Calculated properties

Ba2TaTiO6 (space group P4/mmm) by LAK (remark: doubtful: it includes the strain energy of another functional's geometry) => formation energy -3.4 eV/atom